Calculated properties

Hf3MoCo2Ge3 in Amm2, #38 | PBEsol | density of states within about 0.2 eV of the Fermi level: 0.533 states/eV per atom | shear modulus (Hill average): 93.77 GPa | Young's modulus (Hill average): 240.8 GPa | Poisson's ratio (Hill average): 0.284 | longitudinal speed of sound in a polycrystal: 5.173 km/s | transverse speed of sound in a polycrystal: 2.841 km/s
Ba3Pb5O8 in I4mm | PBEsol+D3(BJ) | calculated smallest direct gap: 1.855 eV
Fr3KBr4 in Cmmm, #65 | r2SCAN | volume: 48.1 Å³ per atom
Mn3ZnGe2 in P6/mmm, #191, lattice parameters set to Mn3SnGe2 values | LDA | density of states within about 0.2 eV of the Fermi level: 0.985 states/eV per atom | spin polarisation near the Fermi level: 5.75 % | largest spin moment on one atom: 1.825 μB | magnetocrystalline anisotropy (positive for an easy axis): -0.143 meV/atom | magnetocrystalline anisotropy per volume (positive for an easy axis): -1.538 MJ/m³ | orbital moment of the most magnetic element: 0.013 μB
C2H4N2S2 in P21/c, #14, at 3 GPa | r2SCAN+D3(BJ) | lowest optical phonon at the zone centre (negative if imaginary): 85.71 cm⁻¹
wurtzite germanium carbide, -2.25% biaxial strain in (0001), no Poisson relaxation | PBEsol | mean distance to the nearest neighbour: 1.939 Å | shortest distance from C to its first shell of neighbours: 1.939 Å | longest distance from C to its first shell of neighbours: 1.968 Å
ScInN2 in P3m1, -1.2% uniaxial strain along [0001] | HSE06 | calculated smallest direct gap: 1.790 eV
L10 PtNi in P4/mmm | HSE06 | calculated band gap: 0.00 eV [experiment: Pt0.5Ni0.5 (alloy, disordered fcc, Fm-3m): band gap = 0 eV (a metal, no gap)]